When monoclinic Ga1 In3 N4 in Pm is calculated with DFT-PBEsol, the volumetric mass density is 6.788 g/cm^3, the mean nearest-neighbour (NN) spacing is 2.049 Å, the a-axis lattice constant is 5.586 Å, the unit cell dimension b is 3.438 Å, the c-axis lattice parameter is 5.989 Å and the conventional unit cell angle β is 90.10 degrees.